CH3C(C)CC(CH2)CH2 on Ru(10-15) / rev-vdW-DF2 / minimum adsorbate–surface C–Ru distance 2.06 Å / maximum C-C bond length within the adsorbate 1.51 Å